Computed values

According to r2SCAN, of the electrons alone, at long wavelengths, Bi2TiO5 in Cmc21 has a birefringence magnitude of 0.022 and a refractive index of 2.281.

At the HSEsol, of the electrons alone, at long wavelengths level, rhombohedral Cu3TaTe3S in R3m shows a birefringence magnitude of 0.124 and a refractive index of 2.683.

According to HSE06, on the structure from r2SCAN, of the electrons alone, at long wavelengths, δ-gadolinium pyrosilicate in Pnma has a birefringence magnitude of 0.015 and a refractive index of 1.752.

At the r2SCANh, of the electrons alone, at long wavelengths level, orthorhombic MgSiAsP in I2_12_12_1 shows a birefringence magnitude of 0.062 and a refractive index of 2.794.

According to HSE06, on the structure from r2SCAN+U, of the electrons alone, at long wavelengths, Fe-langasite Sr3Fe3TaSi2O14 has a birefringence magnitude of 0.078 and a refractive index of 1.869.

At the r2SCANh, of the electrons alone, at long wavelengths level, rhombohedral Zn2ScSbO6 in R3 shows a birefringence magnitude of 0.030 and a refractive index of 1.999.

According to r2SCAN0, of the electrons alone, at long wavelengths, tetragonal Zn3BeTe4 in I-42m has a birefringence magnitude of 0.007 and a refractive index of 2.604.

At the r2SCAN0, of the electrons alone, at long wavelengths level, monoclinic MgTi2O2(PO4)2 in P2_1/c shows a birefringence magnitude of 0.135 and a refractive index of 1.791.

At the r2SCAN, of the electrons alone, at long wavelengths level, monoclinic CsHg2Cl5 in P2_1/m shows a birefringence magnitude of 0.138 and a refractive index of 1.841.

According to HSE06, on the structure from r2SCAN, of the electrons alone, at long wavelengths, orthorhombic Y3MnO7 in C222_1 has a birefringence magnitude of 0.267 and a refractive index of 2.264.

According to r2SCAN, of the electrons alone, at long wavelengths, Na3CuO2 in Ibam has a birefringence magnitude of 0.118 and a refractive index of 1.883.

At the r2SCANh, of the electrons alone, at long wavelengths level, Ca3Al2Si3O12 garnet shows a birefringence magnitude of 0.000 and a refractive index of 1.725. Measurements on it find a refractive index of 1.734 (grossular garnet, at 589 nm).

According to r2SCANh, of the electrons alone, at long wavelengths, triclinic BaRe2O8·H2O in P-1 has a birefringence magnitude of 0.030 and a refractive index of 1.656.

At the r2SCAN, of the electrons alone, at long wavelengths level, monoclinic Sr2Nb2O7 (strontium pyroniobate) in C2/m shows a birefringence magnitude of 0.088 and a refractive index of 1.794. As measured, Sr2Nb2O7 (Cmc21) has a refractive index of 2.16 (at 589 nm, middle principal value).

At the r2SCANh, of the electrons alone, at long wavelengths level, rhombohedral LuBiO3 in R3c shows a birefringence magnitude of 0.028 and a refractive index of 2.153.

At the r2SCAN, of the electrons alone, at long wavelengths level, LaGaTeO6 in P312 shows a birefringence magnitude of 0.041 and a refractive index of 1.913.

At the r2SCAN, of the electrons alone, at long wavelengths level, orthorhombic Sr2ZnS3 in Pnma shows a birefringence magnitude of 0.038 and a refractive index of 2.204.

At the r2SCAN, of the electrons alone, at long wavelengths level, trigonal BaGeTeO6 in P312 shows a birefringence magnitude of 0.111 and a refractive index of 1.799.

According to HSE06, on the structure from r2SCAN+U, of the electrons alone, at long wavelengths, orthorhombic MgV2O5 in Cmcm has a birefringence magnitude of 0.061 and a refractive index of 1.844.

According to r2SCANh, of the electrons alone, at long wavelengths, Tl2Te3O7 in P-1 has a birefringence magnitude of 0.257 and a refractive index of 2.110.

According to HSE06, of the electrons alone, at long wavelengths, anatase-type ZrO2 in I41/amd has a birefringence magnitude of 0.027 and a refractive index of 1.963. Measurements on ZrO2 (baddeleyite, P21/c) find a size of the birefringence of 0.07 (greatest minus least index). Measurements on ZrO2 (cubic, Fm-3m) find a refractive index of 2.2536 (at 361.051 nm, 298 K, yttria-stabilised cubic zirconia).

According to r2SCAN, of the electrons alone, at long wavelengths, triclinic Ca5Cr2N7 in P-1 has a birefringence magnitude of 0.173 and a refractive index of 2.429.

At the r2SCANh, of the electrons alone, at long wavelengths level, wurtz-stannite Cu2MgSiS4 shows a birefringence magnitude of 0.068 and a refractive index of 2.361.

At the r2SCANh, of the electrons alone, at long wavelengths level, orthorhombic ZnInAlO4 in Cmcm shows a birefringence magnitude of 0.032 and a refractive index of 1.875.

At the HSE06, on the structure from r2SCAN+U, of the electrons alone, at long wavelengths level, monoclinic Sr4V4O11 in Pm shows a birefringence magnitude of 0.216 and a refractive index of 2.368.

At the r2SCAN0, of the electrons alone, at long wavelengths level, spinel ZnIn2O4 in Fd-3m shows a birefringence magnitude of 0.000 and a refractive index of 1.922.

According to HSE06, of the electrons alone, at long wavelengths, monoclinic Sm2Ge2O7 (samarium pyrogermanate) in C2/m has a birefringence magnitude of 0.054 and a refractive index of 1.781.

According to r2SCAN, of the electrons alone, at long wavelengths, cubic K3SbS3 (potassium thioantimonite) in P2_13 has a birefringence magnitude of 0.000 and a refractive index of 1.923.

According to HSE06, of the electrons alone, at long wavelengths, rhombohedral Ba2Hf7O16 in R-3 has a birefringence magnitude of 0.041 and a refractive index of 2.027.

According to r2SCAN, of the electrons alone, at long wavelengths, tetragonal Ga4SnSb2Se in I-42m has a birefringence magnitude of 0.112 and a refractive index of 3.930.

At the r2SCAN, of the electrons alone, at long wavelengths level, rhombohedral TbCu3S3 in R-3 shows a birefringence magnitude of 0.187 and a refractive index of 2.990.

According to HSE06, on the structure from r2SCAN+U, of the electrons alone, at long wavelengths, Ba2GdCu3O6 in P4/mmm has a birefringence magnitude of 0.182 and a refractive index of 2.148.